Computed values

Task: estimate the r2SCAN meta-GGA result for an O atom (bonded to 2 Ga and 1 Zn; 2.57 Å from the defect) at an O vacancy holding one H (charge +1; as H on metal; the missing O was bonded to 1 Ga and 3 Zn; nearest metals Zn at 1.7 Å, Zn at 2.1 Å, Ga at 2.7 Å, Zn at 2.7 Å and Ga at 3.5 Å) in In-Ga-Zn oxide (amorphous, 1:3:6 metal atomic ratio) (remark: such values missed their lab check; a learned potential made the glass).
Answer: electric quadrupole coupling constant C_Q of the O-17 nucleus 5.90 MHz and quadrupole asymmetry parameter η 0.29

Q: What does r2SCAN molecular dynamics give for the recoil ejection of SiH3 from the surface of initially bare Si(111), with adatoms and rest atoms (2×2), then modified (added H: 15.6 per nm²) (3.928 eV center-of-mass recoil of SiH3 along the outward normal, with its Si atom 0.73 Å below the highest atom and 1 Si-Si bond to the substrate, cell area 1.54 nm², T = 0 K, one trajectory)?
A: The normal kinetic energy of SiH3 at 12.38 fs is 3.09 eV, the normal kinetic energy of SiH3 at 22.9 fs is 2.21 eV, the normal kinetic energy of SiH3 at 38.3 fs is 1.28 eV, the normal kinetic energy of SiH3 at 60.3 fs is 0.57 eV and the normal kinetic energy of SiH3 at 93.3 fs is 0.23 eV.